DFT results

With the study of a defect in HSE06 (on r²SCAN+rVV10's structures), we obtain for an O substitutional on N (O_{N}) in La2(CN2)3 in C2/c a dopant donor level below the CBM (HSE06) of 0.79 eV, a HSE06 acceptor ionisation energy of the defect, measured from the top of the valence band of 3.17 eV and a min(ET − EV, EC − ET) for the deepest defect level in HSE06 of 0.79 eV.